First-principles data

r²SCAN run on non-crystalline In2O3, O atom (neighbours In at 2.13 Å (which has 5 O), In at 2.13 Å (5 O), In at 2.26 Å (6 O), In at 2.27 Å (6 O)), defect-free, quenched sample 5 (remark: not checked against measurements; a learned potential made the glass) finished: O 1s binding energy shift in the initial-state approximation, relative to the O mean in the pristine film = 0.55 eV
harmonic transition-state theory on optB88-vdW//rev-vdW-DF2 run on dissociation of adsorbed SiH3Cl into adsorbed SiH3 and Cl on PF3-precovered Ni/Si-terminated NiSi(111) (2.6 PF3/nm²), 1.16 nm² cell (remark: the same calculation in rev-vdW-DF2 missed its lab check on clean surfaces' barriers; an adsorbed state may be short-lived) finished: log10 k_fwd (s⁻¹) at 200 °C = 5.4, log10 k_fwd (s⁻¹) at 300 °C = 6.5, log10 k_fwd (s⁻¹) at 400 °C = 7.3
RPBE//rev-vdW-DF2 run on the reaction SiHOCH(CH3)2* → CH3CH(CH3)O* + SiH* on Si/Ti-terminated Ti5Si3(0001) (remark: not checked against measurements; the program warned about an electronic state) finished: reaction energy with each species adsorbed separately = -0.60 eV
r2SCAN on HSE06 geometries run on theta-alumina, fluorine incorporated on the oxygen sublattice paired with magnesium incorporated on the aluminum sublattice, charge +1, spin 1/2, on the O site with 3 Al at a mean 1.83 Å and the Al site with 6 O at a mean 1.93 Å, about C1 symmetry (remark: HSE06, which gave the structure, may spread the hole too far) finished: net unpaired spin on all aluminum atoms combined = -0.02 electrons, net unpaired spin on all fluorine atoms combined = 0.00 electrons, net unpaired spin on all magnesium atoms combined = 0.00 electrons, net unpaired spin on all oxygen atoms combined = 1.02 electrons
r2SCAN+rVV10 run on AlN (wurtzite), Zr content 6.25% of cation sites, compensating cation vacancies 2.08% of cation sites, (0001) film at +1% biaxial strain, one quasi-random Al44Zr3N48 cell, uniform polarization reversal through the layered hexagonal structure (remark: not checked against measurements) finished: polarization switching barrier = 263.7 meV per formula unit, ΔE between final and initial polarization states, E_final − E_initial, with dopants kept on their original sites = 0.1 meV per formula unit, half of the polarisation reversal 2P_s along the c-axis = 120.5 μC/cm2
PBEsol run on polar orthorhombic (Pca21) Hf0.5Zr0.5O2 with Gd on 12.5% of the cation sites and compensating vacancies on 3.12% of the O sites, clamped to the polar phase's (001) plane at +2% biaxial strain, in its own lowest orientation, one quasi-random Hf14Zr14Gd4O62 cell (remark: not checked against measurements) finished: shortest pseudocubic lattice parameter = 5.023 Å, middle pseudocubic lattice parameter = 5.182 Å, largest pseudocubic lattice parameter = 5.362 Å
r2SCAN on r2SCAN+rVV10 geometries run on clean (10-10) surface of AlN, C atom (bonded to O and W; C-O 1.21 Å, C-W 1.95 Å; one of 2 alike) of intact adsorbed W(CO)6, coverage 1.08 per nm² (remark: at best metastable, as a reacted form is lower; a bond of the surface opens) finished: Bader charge on C in the ground state = 0.62 e, spread of the C 1s initial-state shifts across like atoms (highest minus lowest) = 0.05 eV
r²SCAN run on InGaZnO4 (IGZO) (space group P2/m), aluminum incorporated on the gallium sublattice paired with a missing gallium atom, Ga and Zn ordered in rows, charge -3, C1 symmetry, atom: the defect's Al, with 5 O as neighbours finished: largest wavenumber from the one-atom partial Hessian (rest of the lattice frozen) = 566 cm-1, Einstein wavenumber along the intermediate principal axis (all other atoms fixed) = 478 cm-1, Einstein wavenumber along the softest principal axis (all other atoms fixed) = 342 cm-1
r2SCAN with a full core hole run on a-InGaO (In:Ga = 1:2), O atom (of a hydroxyl; neighbours Ga at 1.97 Å (which has 5 O), Ga at 1.99 Å (6 O); H at 0.970 Å; 0.97 Å from the defect) at interstitial H (charge +1; as a hydroxyl; nearest metals Ga at 2.5 Å, Ga at 2.5 Å, Ga at 2.7 Å, Ga at 3.3 Å and Ga at 3.5 Å), 1 eV broadening, energy scale calibrated to ZnO's measured peak (remark: not checked against measurements; a learned potential made the glass) finished: maximum cross-section σ_max of the 1st of 2 O K-edge absorption peaks = 1.97 Mb, absolute height of the 2nd of 2 peaks in the oxygen K-edge absorption spectrum = 0.91 Mb
r2SCAN with half a core hole run on a-InZnO (In:Zn = 1:3), O atom (neighbours Zn at 1.94 Å (which has 4 O), Zn at 2.00 Å (3 O), Zn at 2.00 Å (4 O), Zn at 2.13 Å (4 O); 2.59 Å from the defect) at an O vacancy (charge 0; the missing O was bonded to 4 Zn; nearest metals Zn at 1.6 Å, Zn at 1.8 Å, Zn at 1.9 Å, Zn at 2.1 Å and Zn at 3.5 Å), 1 eV broadening, energy scale calibrated to ZnO's measured peak (remark: not checked against measurements; a learned potential made the glass) finished: maximum cross-section σ_max of the 1st of 4 O K-edge absorption peaks = 1.06 Mb, absolute height of the 2nd of 4 peaks in the oxygen K-edge absorption spectrum = 0.86 Mb, O K-edge NEXAFS cross section at the 3rd of 4 maxima = 0.67 Mb, O K-edge NEXAFS peak height (absolute cross section, 4th of 4 peaks) = 0.42 Mb
rev-vdW-DF2 run on bare Ir(111), band of the antisymmetric C-H stretch of CH2 bonded to C and Ir (one mode per cell) at the reacting site before the step ZnEt* → Zn* + Et* (earlier: ZnEt2 dissociates at its bond to Et), 1.0 nm² cell (remark: such values missed their lab check in r2SCAN+rVV10) finished: wave number (harmonic) = 2979 cm-1
LAK on r2SCAN geometries run on In-Ga-Zn oxide (amorphous, 3:2:1 metal atomic ratio), O atom (bonded to 3 Ga; 3.41 Å from the defect) at interstitial H (charge -1; as a hydroxyl; nearest metals Ga at 2.3 Å, Zn at 2.6 Å, In at 2.7 Å, Ga at 2.7 Å and Ga at 3.0 Å) (remark: such values missed their lab check; a learned potential made the glass; it may ionize in a larger cell; metals trap two of the electrons, and in HSE06 such forms are almost never as stable as charge +1) finished: ¹⁷O quadrupolar coupling constant C_Q = 5.39 MHz
HSE06 run on rutile tin dioxide, zinc incorporated on the tin sublattice paired with zinc incorporated on the tin sublattice, charge -3, spin 1/2, about Cs symmetry, nucleus: Sn with 6 O at 2.02 to 2.09 Å, 4.84 Å from the atom with the most spin, mean of 2 alike (remark: the isotropic part lacks core polarization) finished: isotropic ¹¹⁹Sn hyperfine coupling constant A_iso = 7.32 MHz, axial component b of the tin-119 hyperfine tensor (A∥ = A_iso + 2b) = -0.75 MHz
B3LYP-D4/C-PCM run on first transition state in the aqueous cleavage of the In-P bond of In(OH)2(H2O)-PH2 (a cluster model of InP) by acetic acid, 3 further explicit waters, etchant at 1 mol/L, a path on which the metal first binds the new group; at this point: In-O forms finished: In–P distance to the leaving group = 2.492 Å, imaginary-mode frequency νi (magnitude) = 71 cm-1, interatomic distance r(In-O) for the developing bond = 2.875 Å, entering group–reaction centre–leaving group angle = 80 °
HSE06 on r2SCAN geometries run on amorphous In-Ga-Zn oxide (In:Ga:Zn = 4:1:1), O atom (bonded to 1 In and 2 Zn at 1.91 to 2.12 Å), defect-free, quenched sample 6 (remark: such values missed their lab check; a learned potential made the glass) finished: ¹⁷O quadrupolar coupling constant C_Q = 5.41 MHz
LAK on r2SCAN geometries run on non-crystalline Ga2O3, O atom (bonded to 3 Ga; 3.59 Å from the defect) at interstitial H (charge +1; as a hydroxyl; nearest metals Ga at 2.3 Å, Ga at 2.6 Å, Ga at 2.7 Å, Ga at 2.7 Å and Ga at 2.9 Å) (remark: such values missed their lab check; a learned potential made the glass) finished: ¹⁷O quadrupolar coupling constant C_Q = 5.55 MHz
G0W0@ωB97X-D3(BJ)//ωB97X-D3(BJ) run on gaseous 1,3-C4H6, name: 1,3-butadiene (remark: not checked against measurements) finished: vertical ionization energy from occupied level 10 (counted from the HOMO, degenerate levels as one) = 23.7 eV, vertical ionization energy from occupied level 11 (counted from the HOMO, degenerate levels as one) = 25.6 eV
r²SCAN run on In-Ga-Zn oxide (amorphous, 1:1:4 metal atomic ratio), Zn atom (bonded to 4 O; 3.49 Å from the defect) at an O vacancy holding one H (charge +1; as H on metal; the missing O was bonded to 2 Ga and 2 Zn; nearest metals Ga at 1.8 Å, Ga at 1.9 Å, Zn at 2.5 Å, Zn at 2.7 Å and Zn at 3.3 Å) (remark: such values missed their lab check; a learned potential made the glass; includes a lasting rearrangement of the glass) finished: zinc-67 quadrupolar coupling C_Q = 14.0 MHz, asymmetry parameter of the nuclear quadrupole interaction = 0.30
r2SCAN+rVV10 run on (0001)-oriented wurtzite Al0.67Sc0.33N between short-circuited titanium-terminated TiN(111) electrodes, 8 cation planes thick, ordered alloy with zigzag chains of the rarer cation, rock-salt TiN strained to fit the film, abrupt single-domain model, with Nb in place of the metal of the electrode's first plane at its top interface, polarized toward the top interface, planes counted from the interface that the polarization points away from (remark: not checked against measurements; the electrode is strained by up to 5.6%) finished: N(EF) in cation plane 7 = 0.010 per eV per cation, N(EF) in cation plane 8 = 0.034 per eV per cation
r2SCAN+rVV10 with HSE06 band edges run on BiSbTe3 (space group P2/m), Ag on Sb's site, an ordered alloy, with the pure elements as reservoirs (remark: an unsure finite-size correction; not checked against measurements) finished: formation energy ΔEf with the Fermi level at the center of the bandgap = 0.27 eV, defect charge state q (EF at midgap) = -2 e
r2SCAN+rVV10//rev-vdW-DF2 run on N2O* → N2* + O* on Mo(110) already carrying 2.7 × 10¹⁴ CH2CHCH2/cm², 1.12 nm² cell (remark: the same calculation in rev-vdW-DF2 missed its lab check on clean surfaces' barriers) finished: Ea of the reverse step, with the products adsorbed apart as the reference = 3.30 eV, Ea,app (from the gas-phase reactant) = -3.44 eV
r2SCAN ΔSCF on HSE06 geometries run on amorphous Al2O3 on amorphous In3GaZn2O8, Zn atom (bonded to 4 O at 1.90 to 2.02 Å; 3.4 Å from the defect's centre; 1.9 Å into the amorphous In3GaZn2O8 from the interface) at an O vacancy with added 2 H (charge +4; 2.3 Å into the amorphous In3GaZn2O8 from the interface) in a stack (remark: atoms' shifts narrowly missed their lab check; one small model of the interface; includes a wider rearrangement of the stack; an unsure alignment; the passivant doesn't stay bonded at the defect; the defect has rebonded away from its first site) finished: Zn 2p BE shift (reference: mean peak position inside the amorphous In3GaZn2O8, defect absent) = 0.22 eV
rev-vdW-DF2//r2SCAN+rVV10 run on fluorinated anatase TiO2(101) at 10.3 F/nm², reaction Ti* + 4 F* + 3 H(Me2amd)(g) → Ti vacancy + TiF(Me2amd)3(g) + 3 HF(g) (Me2amd = N,N'-dimethylacetamidinate) at a top Ti atom (originally bonded to 4 O and 2 F), 1.16 nm² cell (remark: r2SCAN+rVV10 missed its lab check on which materials etch) finished: overall reaction energy, normalized per atom removed = 4.71 eV
r2SCAN+rVV10 run on hydrogen-terminated germanium (111) with one Ge-H bond per top-layer atom, etch step (*Ge)GeCl3 + Cl2(g) → *GeCl + GeCl4(g) (Cl2 breaking the last Ge-Ge back bond; once the site has reacted with 2 HCl), 1.25 nm² cell (remark: may include the relief of strain in an etched pit) finished: length of the newly formed Ge–Cl bond in the product = 2.26 Å
PW6B95-D3(BJ)//ωB97X-D3(BJ) run on bimolecular gas-phase exchange Al(CH3)2Cl + TiCl4 → Al(CH3)Cl2 + Ti(CH3)Cl3 (remark: not checked against measurements) finished: ΔHr(T = 298 K) = 0.3 kJ/mol
HISS run on HfO2 (hafnium oxide) (space group Pca21), nitrogen incorporated on the oxygen sublattice, on the O site with 3 Hf neighbours at a mean 2.10 Å, net spin 1 μB at charge +2 and 0 μB at charge +1, in a metastable form at charge +1 (remark: such barriers missed their lab check, and real ones can be far lower) finished: classical electron capture barrier at charge +2 from the configuration coordinate diagram = 1.98 eV, Marcus-theory energy barrier to electron capture, initial charge +2 = 1.60 eV, height of the crossing point above the initial-state minimum in the configuration coordinate diagram, hole capture at q = +1 = 0.37 eV, Marcus barrier for valence-band hole capture by the +1 charge state = 0.37 eV
HISS run on interstitial H near the interface of HfO2 on GaN(0001), 0.1 Å into the GaN from interface 2, the N face, (000-1), of GaN against HfO2, bonded to 1 N at charge +1, bonded to 2 Hf at charge -1 (remark: one site in one model; a metastable level in HSE06; the H stays a proton, with its electrons on the stack's own atoms; the same calculation in HSE06 missed its lab check) finished: (0/-1) charge transition level above the VBM of GaN = 2.40 eV
B3LYP-D4/C-PCM run on intermediate of aqueous H2O2-mediated Si–Si bond oxidation in SiH(SiH3)2-SiH3, a cluster model of Si, 1 further explicit water, etchant at 1 mol/L, multistep oxidation; at this point: with the bond whole finished: internuclear distance of the scissile Si–Si bond to the leaving group = 2.359 Å
ωB97M-V/SMD//B3LYP-D4 run on HF2⁻ attack on a SiF3-NHSi(CH3)3 cluster representing SiCN with Si–N bond rupture in aqueous medium, 3 further explicit waters, etchant at 1 mol/L, associative path (remark: this method missed its lab check) finished: electronic energy change from the isolated reactants to intermediate 3 (adduct) = -134.7 kJ/mol, electronic energy of the fourth transition state relative to the separated reactants (Si-N breaks and H transfer) = -83.4 kJ/mol, ΔEel(separated reactants → product complex) = -166.0 kJ/mol
optB88-vdW//rev-vdW-DF2 run on the reaction Al(hfac)* → Al* + hfac* on Al-terminated θ-CuAl2(001) precovered with 8.2 F per nm², 1.83 nm² cell, hfac: hexafluoroacetylacetonate (remark: the same calculation in rev-vdW-DF2 missed its lab check on clean surfaces' barriers; the barrier may be too high, as the path starts above the reactants' lowest state; the surface itself rearranges; the layer rearranges into a higher form than its reference, and a lower one may exist; may include a further rebuilding of the surface; the clean surface's cell may differ in width; it binds differently on the clean surface) finished: ΔEa,app (covered − clean), with gas-phase reference states = 1.63 eV
r²SCAN run on GaSb (gallium antimonide) (space group F-43m), under a constant hydrostatic pressure of 4 GPa, in tension along [100], other stresses relaxed, stress and strain counted from the hydrostatic state finished: true tensile stress at 27.5% strain = 15.7 GPa, true tensile stress at 28.7% strain = 15.4 GPa, true tensile stress at 30% strain = 14.7 GPa
LAK on r2SCAN geometries run on In-Ga-Zn oxide (amorphous, 2:1:2 metal atomic ratio), In atom (with a share of the trapped electrons; neighbours O at 2.14, 2.15, 2.20 and 2.34 Å; nearest metal Ga at 2.69 Å; 1.87 Å from the defect) at an O vacancy with one H 3.2 Å away (charge -1; as H on metal; the missing O was bonded to 1 In, 1 Ga and 2 Zn; the metals nearest to the vacant site are Ga at 1.5 Å, In at 1.9 Å, Zn at 2.2 Å, In at 3.0 Å and In at 3.6 Å) (remark: such values missed their lab check, which had only other elements; a learned potential made the glass; metals trap two of the electrons, and in HSE06 such forms are almost never as stable as charge +1) finished: ¹¹⁵In quadrupole coupling C_Q (eQV_zz/h) = -266 MHz, asymmetry parameter of the nuclear quadrupole interaction = 0.65